DFT results

We ran r2SCAN+rVV10 on the band of the antisymmetric C-H stretch of CH3 bonded to N (the lower in wavenumber of 2 such; 3 modes per cell) at the reacting site before the step O-H* + O-Hf(NEtMe)3* → (O)2Hf(NEtMe)2* + HNEtMe (earlier: Hf(NEtMe)4 binds at O-H and loses NEtMe as HNEtMe) on amorphous SiO2 with 4.1 OH/nm² (cell area 1.5 nm²) (remark: such values missed their lab check in r2SCAN+rVV10; one small patch, and a learned potential made the glass) and found that its harmonic frequency ω of the band's lowest-frequency mode is 2998 cm⁻¹ and its harmonic vibrational frequency of the band's highest mode is 3011 cm⁻¹.
We ran r2SCAN+rVV10 on the band of the wag of CH2 bonded to C and N (mixed with the umbrella of CH3 bonded to C; 3 modes per cell) at the reacting site after the step Si-H* + Hf(NEtMe)4 → Si-Hf(NEtMe)3* + HNEtMe on H-terminated Si(100)-(2×1) (one H per dimer atom) (cell area 1.2 nm²) (remark: the product may have lower forms) and found that its harmonic frequency ω of the band's lowest-frequency mode is 1358 cm⁻¹ and its harmonic vibrational frequency of the band's highest mode is 1371 cm⁻¹.